{"formula": "hollow-site C adatom dangling bond backed by three Si near the SiO2/4H-SiC interface on the polar faces (model 3)", "case": "0.5 Å into the amorphous SiO2 from interface 1, the Si face, (0001), of 4H-SiC against SiO2, total charge 0, reaction: C• + H2 → C-H + H", "xc": "r2SCAN+rVV10", "remark": "one path at one site in one model; the products have a lower arrangement; the same calculation in HSE06 missed its lab check", "final-state energy relative to the isolated neutral dangling bond and gas-phase H2 [eV]": -0.05}